Computed values

Formula	Space group	Case	Functional	Remark	Result
HfTi₃Si₂Ge₂	Pm	-	r²SCAN	-	lattice constant a 5.105 Å; lattice constant b 3.716 Å; lattice constant c 6.716 Å; density 6.823 g/cm³; mean distance to the nearest neighbour 2.547 Å; β of the conventional cell 90.55 °
CsY₅S₈	C2/m	-3.6% (001) biaxial strain	r²SCAN	-	lattice constant a 19.66 Å; lattice constant b 3.856 Å; lattice constant c 9.967 Å; density 3.771 g/cm³; mean distance to the nearest neighbour 2.727 Å; shortest distance from Cs to its first shell of neighbours 3.714 Å
Mn₃Co₅	Pmm2	+4.5% (001) biaxial strain	GGA-PBEsol	doubtful	lattice constant a 2.528 Å; lattice constant b 8.117 Å; lattice constant c 4.142 Å; density 8.975 g/cm³; mean distance to the nearest neighbour 2.422 Å; shortest distance from Co to its first shell of neighbours 2.421 Å
NpS₂	P4/nmm	-	GGA-PBEsol	-	lattice constant a 3.856 Å; lattice constant c 7.457 Å; density 9.020 g/cm³; mean distance to the nearest neighbour 2.757 Å